First-principles data

the mean of r2SCAN and BEEF-vdW predicts that O* on Pd_ML/Ru(0001) after O2 exposure (1 L, T = 450 K) has a differential O adsorption energy at the final coverage of -0.77 eV and an average O adsorption energy of -0.76 eV.
PET-MAD (a learned potential) predicts that the Σ13(134) boundary of Mo with the compact lattice site vacant and C segregated to both interstitial position 3 and the spacious substitutional site has an average segregation energy per defect of -1.60 eV, a grain boundary energy (GBE) of 0.37 J m-2 and an excess volume per unit area of 0.406 Å.
HSE06+SOC predicts that sample 14 of the contact of amorphous Ti0.50Si0.50 on silicon with Si replaced by P at plane 2, site 1 (4 Si neighbours) has an energy change on segregation from the bulk of -0.85 eV and an electron barrier height shift of -0.112 eV.
r2SCAN predicts that C for Si in plane 3 (site 2, with 2 Ge and 2 Si as neighbours) at a contact of amorphous Ti0.62(Si,Ge)0.38 on Si0.5Ge0.5, sample 1 has a ΔV on dopant incorporation of -15.7 Å3, an energy remaining after the dopant is removed of 0.00034 eV and a size of the volume change retained after the dopant is taken out of 0.11 Å3.
HSE06 gives As hopping along Si¹⁺-Si²⁺-O at a Si(110)/SiO2 interface, model C (entry 38: Si-Si 2.36 Å, Si-O-Si 139°) at -1.2% strain a reaction energy of the hop of 0.580 eV.
BEEF-vdW (VASP, free layers: 2, k points: 12, layers: 4) gives O on Ni(111) under +2% strain an O adatom adsorption energy (1/4 ML) of -2.26 eV and an adsorbate-induced work function change at 1/4 ML of 0.86 eV.
r2SCAN (VASP, relaxed, cutoff ev: 600, force limit: 0.02, mesh: 3, spin orbit: False) gives Ge migration along the O-Si⁴⁺-O path at the Si(110)/SiO2 interface (model D, around site 16, Si-O-Si angles 129° and 152°) an energy of formation relative to the atom in the silicon crystal of 3.56 eV.
r2SCAN (VASP, unrelaxed, k points: 4) predicts that sample 14 of the contact of amorphous Ti0.50Si0.50 on silicon with Si replaced by B at plane 3, site 4 (4 Si neighbours) has an energy change on segregation from the bulk of -0.58 eV and an electron barrier height shift of 0.320 eV.
r2SCAN (our DFT code, on a learned potential's structure) gives the Ru (11-24) grain boundary a specific grain boundary resistance of 0.685 fΩ m².
HSE06 gives C migration along O-Si⁴⁺-O at the Si(001)/SiO2 interface under +4.0% strain (model B, around site 32, Si-O-Si angles 157° and 152°) an energy of formation relative to the atom in the silicon crystal of 3.72 eV and a reaction energy of the hop of 0.490 eV.
kinetic Monte Carlo on the mean of r2SCAN and BEEF-vdW gives O/Pt(111) (ε = +2%, 1000 L O2 dosed at 250 K) an oxygen coverage of 0.25 ML.
LDA (SIESTA, on a learned potential's structure, single-ζ) predicts that the copper Σ11(332) boundary hosting oxygen in interstitial void no. 1 has a specific grain boundary resistance of 0.487 fΩ m².